Simulation summary

1. NASICON-type AgSn2P3O12 (10-14), terminated by O over O and Sn: r2SCAN meta-GGA surface energy per unit area 1.0 J/m^2
2. LaY3As4 in Cmmm, (110) surface, ending in half a plane of LaY over 2 As: r²SCAN+rVV10 surface energy per unit area 1.8 J/m^2
3. Ba2Cu2CoO2S2 in I4/mmm, (105) surface, ending in half a plane of O over Cu: r2SCAN meta-GGA surface energy per unit area 0.6 J/m^2
4. stannite HgCu2GeTe4 (101) in I-42m, no. 121, terminated by half a plane of Hg over Te: r²SCAN+rVV10 surface energy per unit area 0.5 J/m^2
5. GaCo3Ge2 (10-10) in P6/mmm, no. 191, terminated by half a plane of CoGa over Ge: r2SCAN meta-GGA surface energy per unit area 1.8 J/m^2
6. CaMg5As4 in P-3m1, (10-10) surface, ending in half a plane of CaMg over Mg2As2: r2SCAN meta-GGA surface energy per unit area 0.9 J/m^2
7. InTe in Fm-3m, (110) surface, ending in half a plane of InTe over InTe: r²SCAN+rVV10 surface energy per unit area 0.5 J/m^2
8. tetragonal spinel Mn3O4 (001), terminated by half a plane of Mn over Mn2O4: r²SCAN+U surface energy per unit area 0.9 J/m^2
9. H-phase AlTi2C (10-10), terminated by Ti2Al over 2 C: r2SCAN meta-GGA surface energy per unit area 2.7 J/m^2
10. Ti2GeSi3 in Pmmn, (100) surface, ending in Ti2GeSi3 over Ti2GeSi3: r2SCAN meta-GGA surface energy per unit area 2.0 J/m^2
11. Al3Zn5 (221) in Cmmm, no. 65, terminated by Al3Zn5 over Al3Zn5: r2SCAN meta-GGA surface energy per unit area 0.7 J/m^2
12. Sb3O4Cl in P2/c, (100) surface, ending in half a plane of Cl over Sb: r2SCAN meta-GGA surface energy per unit area 0.2 J/m^2
13. SrBaNF (11-20) in R3m, no. 160, terminated by SrBaNF over SrBaNF: r2SCAN meta-GGA surface energy per unit area 0.6 J/m^2
14. ZrCl4 (010) in P2/c, no. 13, terminated by 2 Cl over Zr: r²SCAN+rVV10 surface energy per unit area 0.1 J/m^2
15. Al2Ru3La5 (110) in I2_13, no. 199, terminated by half a plane of LaRu over La: r2SCAN meta-GGA surface energy per unit area 1.1 J/m^2
16. Ta2MgS4 (010) in Imm2, no. 44, terminated by half a plane of Mg over 2 S: r2SCAN meta-GGA surface energy per unit area 0.8 J/m^2
17. Cs3NiF7 in P4/mbm, (110) surface, ending in half a plane of Cs2F2 over Cs: r²SCAN+U surface energy per unit area 0.2 J/m^2
18. LiCrSi2O6 in P21/c, (110) surface, ending in 2 O over 2 Cr: r²SCAN+U surface energy per unit area 1.2 J/m^2
19. η-Sn4Au (110) in Ccce, no. 68, terminated by Sn over Sn: r2SCAN meta-GGA surface energy per unit area 0.4 J/m^2
20. V10Si6C (10-11) in P-31m, no. 162, terminated by V over VSi: r2SCAN meta-GGA surface energy per unit area 2.7 J/m^2
21. Ni2PrP2 (101) in I4/mmm, no. 139, terminated by P over Ni: r2SCAN meta-GGA surface energy per unit area 1.2 J/m^2
22. RhNb (001) in P4/mmm, no. 123, terminated by half a plane of Rh over Nb: r2SCAN meta-GGA surface energy per unit area 2.7 J/m^2
23. AgNiC2O6 (22-1) in C2/c, no. 15, terminated by O over O and 2 O: r²SCAN+U surface energy per unit area 0.2 J/m^2
24. Ca3Ge2P4 (100) in P2_1/c, no. 14, terminated by Ca (out of CaGe) over half a plane of P, Ge, 2 Ca, Ge (out of CaGe) and P: r2SCAN meta-GGA surface energy per unit area 1.0 J/m^2